First-principles data

[r²SCAN, of the electrons alone, at long wavelengths] ε-oxovanadium(V) phosphate (Cc): refr. index = 2.062, linear birefringence = 0.164
[r²SCAN, of the electrons alone] lead chloroiodide (PbICl) (Pnma): refr. index = 2.397, linear birefringence = 0.254
[r²SCAN, of the electrons alone, at long wavelengths] CsAsO3 (Cmc2_1): refr. index = 1.575, linear birefringence = 0.033
[r²SCAN, of the electrons alone, at long wavelengths] sodium fluoborate (NaBF4) (I-42m): refr. index = 1.328, linear birefringence = 0.007; vs experiment: NaBF4 (ferruccite): refractive index 1.3012 (at 589 nm, orthorhombic)
[r²SCAN, of the electrons alone, at long wavelengths] rubidium calcium tin fluoride Rb2CaSnF6 (R-3): refr. index = 1.561, linear birefringence = 0.006
[r²SCAN, of the electrons alone, at long wavelengths] silver zinc phosphate (AgZnPO4) (I-4): refr. index = 1.749, linear birefringence = 0.043
[r²SCAN, of the electrons alone, at long wavelengths] α-LiNbWO6: refr. index = 2.230, linear birefringence = 0.262
[r²SCAN, of the electrons alone, at long wavelengths] gallium(III) phosphate (GaPO4) (I-4): refr. index = 1.537, linear birefringence = 0.011; vs experiment: GaPO4 (quartz type, P3121): refractive index 1.603 (at 589 nm)
[r²SCAN, of the electrons alone] NbS2ICl (P-1): refr. index = 2.392, linear birefringence = 0.477
[r²SCAN, of the electrons alone, at long wavelengths] Sr4Re7O28Cl (P2): refr. index = 1.542, linear birefringence = 0.017
[r²SCAN, of the electrons alone, at long wavelengths] RbNa2BN2 (Immm): refr. index = 1.818, linear birefringence = 0.130
[r²SCAN, of the electrons alone, at long wavelengths] NaLiTeO4 (Pmc2_1): refr. index = 1.759, linear birefringence = 0.252
[r²SCAN, of the electrons alone] cesium cerium copper sulfide CsCeCuS3 (Cmcm): refr. index = 2.596, linear birefringence = 0.908
[r²SCAN, of the electrons alone, at long wavelengths] Li2HfN2 (P-3m1): refr. index = 2.536, linear birefringence = 0.494
[r²SCAN, of the electrons alone, at long wavelengths] lanthanum beryllium oxide La2BeO4 (Pnma): refr. index = 1.965, linear birefringence = 0.085
[PBEsol, of the electrons alone, at long wavelengths] strontium lanthanum titanium oxide SrLa4Ti4O15 (P-3c1): refr. index = 2.478, linear birefringence = 0.126
[r²SCAN, of the electrons alone, at long wavelengths] Ga2SiO5 (P2_1/m): refr. index = 1.727, linear birefringence = 0.067
[r²SCAN, of the electrons alone, at long wavelengths] TlGa(SO4)2 (P-3): refr. index = 1.686, linear birefringence = 0.021
[r²SCAN, of the electrons alone, at long wavelengths] calcium titanium oxide Ca2TiO4 (Pbca): refr. index = 2.136, linear birefringence = 0.059
[r²SCAN, of the electrons alone, at long wavelengths] thallous formate (TlHCO2) (C2/c): refr. index = 1.760, linear birefringence = 0.197
[r²SCAN, of the electrons alone, at long wavelengths] BaThF6 (Pm-3): refr. index = 1.750, linear birefringence = 0.000
[r²SCAN, of the electrons alone, at long wavelengths] indium gallium aluminum phosphide In2GaAlP4 (I-42m): refr. index = 2.990, linear birefringence = 0.020
[r²SCAN, of the electrons alone, at long wavelengths] AgBiO2 (R-3m): refr. index = 2.448, linear birefringence = 0.265
[r²SCAN, of the electrons alone, at long wavelengths] Li2CdGeO4 (I-42m): refr. index = 1.842, linear birefringence = 0.060
[r²SCAN, of the electrons alone, at long wavelengths] CsBF4 (I41/amd): refr. index = 1.389, linear birefringence = 0.006; vs experiment: CsBF4 (orthorhombic, Pnma): refractive index 1.35 (single value listed)
[r²SCAN, of the electrons alone, at long wavelengths] strontium iodate (Sr(IO3)2) (P2_1): refr. index = 1.875, linear birefringence = 0.184
[r²SCAN, of the electrons alone, at long wavelengths] zircon-type yttrium orthoarsenate (I4_1/amd): refr. index = 1.828, linear birefringence = 0.117
[r²SCAN, of the electrons alone, at long wavelengths] Ga2B4O9 (C2/m): refr. index = 1.644, linear birefringence = 0.125
[r²SCAN, of the electrons alone, at long wavelengths] calcium lead bromide CaPb2Br6 (Immm): refr. index = 2.126, linear birefringence = 0.005
[r²SCAN, of the electrons alone, at long wavelengths] KPt2S3 (R-3m): refr. index = 2.750, linear birefringence = 1.154
[r²SCAN, of the electrons alone, at long wavelengths] monoclinic samarium dititanate: refr. index = 2.245, linear birefringence = 0.100
[r²SCAN, of the electrons alone] sodium metatantalate (NaTaO3) (R3c): refr. index = 2.151, linear birefringence = 0.002